Computed values

crystal  symmetry  method  result
Cm4VO4Se4  C2/m  DFT (r2SCAN)  closest V–O contact distance 1.83 Å; nearest-neighbour distance d(Cm–O) 2.30 Å; closest V–Se contact distance 2.63 Å; nearest-neighbour distance d(Cm–Se) 3.02 Å
Na2ZnSbH  P2_1/m, #11  DFT (r2SCAN)  closest Zn–H contact distance 1.63 Å; closest Na–H contact distance 2.25 Å; closest Zn–Sb contact distance 2.60 Å
RbInO  C2/m  r²SCAN+rVV10  electron effective mass 0.44 m_e
C16H16O5  C2, #5  r²SCAN+rVV10  computed band gap 2.90 eV
V4PtGa  Cmc21  DFT (r2SCAN)  L* 81; color coordinate a* 2; b* value 1; CIELAB chroma C* 2
Ba2ScMoO6  I4/mmm, #139  r²SCAN+U  band-gap shift per unit pressure -12.0 meV/GPa; computed derivative of the band gap with respect to ln V 1.91 eV; computed direct band gap deformation potential ∂Eg,dir/∂ln V 1.91 eV; d ln μ/d ln V of the magnetic moment μ 0.45; bulk modulus 159 GPa
Sc4Rh2CuIn  R-3m, #166  DFT (r2SCAN)  closest Sc–Cu contact distance 2.71 Å; closest Sc–Rh contact distance 2.77 Å; closest Sc–In contact distance 2.92 Å
Ag3GeF7  Cm  DFT (r2SCAN)  silver 4d occupation number per atom 9.9; DOS-weighted average of E − E_VBM over occupied Ag 4d states -1.41 eV; germanium 4s occupation number per atom 0.5; DOS-weighted average of E − E_VBM over occupied Ge 4s states -9.33 eV; germanium 4p occupation number per atom 0.7; DOS-weighted average of E − E_VBM over occupied Ge 4p states -6.61 eV